We ran transition-state theory on r2SCAN+rVV10 on H2 adsorbed on TiN(111), with a full layer of O in the places of the next N, and H on one O in three, carrying the product of O-H* + Mo(NMe2)4 → O-Mo(NMe2)3* + HNMe2 (0.93 nm² cell) (remark: not checked against measurements; the precursor's own reaction is doubtful) and found that its activation energy for molecular desorption from the Arrhenius equation at 250 °C is 0.03 eV, its log10 of the desorption prefactor of the molecularly adsorbed species in s⁻¹ at 250 °C is 13.2, its log10 k_des (k_des in s⁻¹) for desorption of the intact molecule at 150 °C is 12.8, its log10 k_des (k_des in s⁻¹) for desorption of the intact molecule at 250 °C is 12.9, its log10 k_des (k_des in s⁻¹) for desorption of the intact molecule at 350 °C is 12.9 and its log10 k_des (k_des in s⁻¹) for desorption of the intact molecule at 450 °C is 12.9.
We ran transition-state theory on optB88-vdW//r2SCAN+rVV10 on the reaction HfCl4 → HfCl3* + Cl* at a full inhibitor layer of aniline (bound by aniline → C6H6N* + ½ H2; 4.0 per nm²) on Ru(0001), with a quarter layer of O in hcp hollows (2×2) (1.76 nm² cell, gas at 10 Pa) (remark: not checked against measurements; an inhibitor lifts off the surface, over an unknown barrier; from a constrained structure, not a true saddle; includes a rearrangement of the surface; other bonds change too; the inhibitors move aside, over an unknown barrier; the top may be a constrained point on the way into the layer; with estimated vibrations) and found that its log10(k_−1/s⁻¹) for the reverse step at 250 °C is 0.3.
We ran transition-state theory on optB88-vdW//r2SCAN+rVV10 on the reaction Hf(OiPr)4 → C12H27HfO4* + H* (by C-H scission; Hf(OiPr)4 = tetraisopropoxohafnium) at a full inhibitor layer of acetic acid (bound by AcOH → C2H3O2* + ½ H2; 6.7 per nm²) on bare Cu(111) (1.48 nm² cell, gas at 10 Pa) (remark: not checked against measurements; a product has no bond to the surface, and might desorb; the inhibitors move aside, over an unknown barrier; with estimated vibrations) and found that its log10(k_−1/s⁻¹) for the reverse step at 250 °C is 4.7.
We ran transition-state theory on optB88-vdW//r2SCAN+rVV10 on tetrakis(dimethylamido)hafnium adsorbed on a full inhibitor layer of phenylphosphonic acid (bound by PhPO3H2 + OH* → PC6H5O3* + H* + H2O; 3.3 per nm²), less one molecule per cell, on amorphous HfO2 with 6.7 OH per nm² (1.19 nm² cell) (remark: not checked against measurements; one patch of a glass that a learned potential made; with estimated vibrations) and found that its activation energy for molecular desorption from the Arrhenius equation at 250 °C is 1.09 eV, its log10 k_des (k_des in s⁻¹) for desorption of the intact molecule at 150 °C is 6.1, its log10 k_des (k_des in s⁻¹) for desorption of the intact molecule at 250 °C is 8.6 and its log10 k_des (k_des in s⁻¹) for desorption of the intact molecule at 350 °C is 10.3.
We ran transition-state theory on r2SCAN+rVV10 on tricarbonyl(trimethylenemethane)ruthenium adsorbed on a full inhibitor layer of pyridine (bound by pyridine → pyridine*; 1.9 per nm²), less one molecule per cell, on disordered RuO2 on Ru(0001) with an OH density of 3.8 nm⁻² (ruthenium native-oxide model) (1.57 nm² cell) (remark: not checked against measurements; one patch of a glass that a learned potential made; with estimated vibrations) and found that its activation energy for molecular desorption from the Arrhenius equation at 250 °C is 1.28 eV, its log10 of the desorption prefactor of the molecularly adsorbed species in s⁻¹ at 250 °C is 18.2, its log10 k_des (k_des in s⁻¹) for desorption of the intact molecule at 150 °C is 2.9, its log10 k_des (k_des in s⁻¹) for desorption of the intact molecule at 250 °C is 5.9 and its log10 k_des (k_des in s⁻¹) for desorption of the intact molecule at 350 °C is 7.8.
We ran transition-state theory on rev-vdW-DF2//r2SCAN+rVV10 on the reaction O-H* + HfCl4 → O-HfCl3* + HCl at a full inhibitor layer of phenol (bound by phenol + OH* → C6H5O* + H2O; 4.1 per nm²), less one molecule per cell, on amorphous SiO2 with 4.1 OH per nm² (1.45 nm² cell, gas at 10 Pa) (remark: not checked against measurements; one patch of a glass that a learned potential made; the slab has a lower form; with estimated vibrations) and found that its log10(net TOF / s⁻¹) at 150 °C, without competing reactions is -11.3, its log10(net TOF / s⁻¹) at 250 °C, without competing reactions is -9.4 and its log10(net TOF / s⁻¹) at 350 °C, without competing reactions is -8.0.
When the reaction Ru(tmm)(CO)3 → Ru(tmm)(CO)2* + CO (Ru(tmm)(CO)3 = tricarbonyl(trimethylenemethane)ruthenium) at a full inhibitor layer of aniline (bound by aniline + OH* → C6H6N* + H2O; 2.7 per nm²) on amorphous MoO3 surface bearing 4.1 OH groups per square nanometer, a model of the native oxide on Mo metal (1.46 nm² cell, gas at 10 Pa) is calculated with transition-state theory on optB88-vdW//r2SCAN+rVV10 (remark: not checked against measurements; a structure isn't fully relaxed; from a constrained structure, not a true saddle; one patch of a glass that a learned potential made; with estimated vibrations), the log10(net TOF / s⁻¹) at 150 °C, without competing reactions is -9.1, the log10(net TOF / s⁻¹) at 250 °C, without competing reactions is -7.3 and the log10(net TOF / s⁻¹) at 350 °C, without competing reactions is -6.0.
When the reaction Si-H* + Ru(EtCp)2 → Si-Ru(EtCp)* + EtCpH (Ru(EtCp)2 = bis(ethylcyclopentadienyl)ruthenium) on 2×1 reconstruction of the Si0.5Ge0.5 (100) surface terminated with one hydrogen per dimerized atom (1.22 nm² cell) is calculated with HSE06-D3(BJ)//r2SCAN+rVV10 (remark: not checked against measurements; one random arrangement of the alloy), the final-state energy with products adsorbed, relative to reactants at infinite separation is 0.73 eV, the ΔE, separated reactants → separated products is 2.06 eV and the ΔE_des (gaseous product) is 1.33 eV.
We ran transition-state theory on rev-vdW-DF2//r2SCAN+rVV10 on the reaction MoO2Cl2 → MoO2Cl* + Cl* at a full inhibitor layer of phenylphosphonic acid (bound by PhPO3H2 → PC6H6O3* + ½ H2; 2.0 per nm²) on clean Mo(110) (1.54 nm² cell, gas at 10 Pa) (remark: not checked against measurements; an unconfirmed saddle; other bonds change too; with estimated vibrations) and found that its Arrhenius E_a of the reaction from the adsorbed state at 400 °C is 0.89 eV, its log10 of the first-order rate constant for reaction of the adsorbed species, in s⁻¹, at 400 °C is 6.5, its log10(k_−1/s⁻¹) for the reverse step at 400 °C is 10.1 and its log10(r_fwd / s⁻¹) per site at 400 °C, reverse reaction neglected is 4.2.
When the reaction [C4H9S]* + Ru(tmm)(CO)3 → [C4H9S]Ru(tmm)(CO)2* + CO (Ru(tmm)(CO)3 = tricarbonyl(trimethylenemethane)ruthenium) at a full inhibitor layer of butanethiol (bound by BuSH + NH2* → C4H9S* + NH3; 3.4 per nm²), less one molecule per cell, on Si(100)-(2×1) surface with one NH2 and one H per dimer and all NH2 groups aligned on one side of the row (1.18 nm² cell) is calculated with optB88-vdW//r2SCAN+rVV10 (remark: not checked against measurements), the final-state energy with products adsorbed, relative to reactants at infinite separation is 0.64 eV.
When the reaction N-H* + Hf(MeCp)2Me(OMe) → N-Hf(MeCp)2Me* + MeOH (Hf(MeCp)2Me(OMe) = methoxo(methyl)bis(methylcyclopentadienyl)hafnium) on amorphous Si3N4 with 4.3 F and 4.3 NH per nm² (1.16 nm² cell) is calculated with ωB97M-V//r2SCAN+rVV10 (remark: not checked against measurements; its edge-sharing tetrahedra may be unusually reactive; one patch of a glass that a learned potential made; the slab has a lower form), the final-state energy with products adsorbed, relative to reactants at infinite separation is -0.75 eV, the ΔE, separated reactants → separated products is -0.16 eV and the ΔE_des (gaseous product) is 0.59 eV.
When H2 adsorbed on amorphous WO3 with 4.1 OH per nm² (a model of tungsten's native oxide), carrying the product of Mo(PhEt)2 → Mo(PhEt)* + PhEt (1.46 nm² cell) is calculated with r2SCAN+rVV10 (remark: one patch of a glass that a learned potential made; the precursor's own reaction is doubtful), the change in surface dipole moment per simulation cell upon adsorption (positive when its positive end faces outward) is -0.01 e Å, the zero-point energy (ZPE) contribution to the adsorption energy is 0.06 eV and the harmonic entropy change of adsorption, ΔS_ads(250 °C, 1 bar) is -80 J/(mol K).
When the reaction [C4H9O3P]H* + Ru(EtCp)2 → [C4H9O3P]Ru(EtCp)* + EtCpH (Ru(EtCp)2 = bis(ethylcyclopentadienyl)ruthenium) at a full inhibitor layer of butylphosphonic acid (bound by BuPO3H2 → PC4H10O3* + ½ H2; 5.4 per nm²), less one molecule per cell, on clean Co(0001) (1.47 nm² cell, gas at 10 Pa) is calculated with transition-state theory on rev-vdW-DF2//r2SCAN+rVV10 (remark: not checked against measurements; from a constrained structure, not a true saddle; the final products' energy is unknown; with estimated vibrations), the log10(net TOF / s⁻¹) at 150 °C, without competing reactions is -44.5, the log10(net TOF / s⁻¹) at 250 °C, without competing reactions is -36.2 and the log10(net TOF / s⁻¹) at 350 °C, without competing reactions is -30.6.
We ran transition-state theory on rev-vdW-DF2//r2SCAN+rVV10 on the reaction Hf(OtBu)4 → C16H35HfO4* + H* (by C-H scission; Hf(OtBu)4 = tetrakis(tert-butoxo)hafnium) at a full inhibitor layer of butanethiol (bound by BuSH → C4H9S* + ½ H2; 6.1 per nm²), less one molecule per cell, on clean W(110) (1.48 nm² cell, gas at 10 Pa) (remark: not checked against measurements; assumes that the H is carried off; the reference layer relaxed to a lower form; with estimated vibrations) and found that its log10(net TOF / s⁻¹) at 150 °C, without competing reactions is -32.7, its log10(net TOF / s⁻¹) at 250 °C, without competing reactions is -27.9 and its log10(net TOF / s⁻¹) at 350 °C, without competing reactions is -24.5.
When the reaction Ge-H* + MoF6 → Ge-F* + MoHF5 on Ge(100)-2×1:H, with a single H on every dimer atom (1.28 nm² cell) is calculated with optB88-vdW//r2SCAN+rVV10 (remark: r2SCAN+rVV10 missed its lab check on barriers; a higher saddle may lie on the way; an electron probably moves on adsorption; the path was followed in a higher electronic state), the E_TS − E_IS, with the adsorbed state as initial state (IS) is 1.05 eV.